| Crystal | Symmetry | Functional | Calculated band gap [eV] |
|---|---|---|---|
| lithium silver antimonide (Li$_2$AgSb) | F$\bar{4}$3m | HSE | 0.84 |